| Compound | Space group | System | Functional | Remark | Specific surface energy [J/m2] |
|---|---|---|---|---|---|
| CuAg4 | C2/c, no. 15 | (001) slab, film thickness 9.2 Å | HSE06 | doubtful: it includes the strain energy of another functional's geometry | 0.82 |
| Heusler GaNi2Zr | - | (110) slab, film thickness 8.5 Å | HSE06 | doubtful: it includes the strain energy of another functional's geometry | 1.65 |